Li2(BH4)Cl (space group I41/a)
functional: the Bethe-Salpeter equation for an X-ray absorption spectrum (on r2SCAN's bands)
Bethe–Salpeter Li 1s photoabsorption cross section at the lowest-energy peak: 20.3 Mb